Calculated properties

1. grain boundary diffusion of Zn along the Σ5 (210)[001] symmetric tilt grain boundary in fcc Cu: r2SCAN meta-GGA (remark: this method missed its lab check; may depend on the cell's width) Zn_Cu–V_Cu pair migration barrier along [001] 0.52 eV, Zn interstitial(cy) migration barrier along [12̄0] 0.91 eV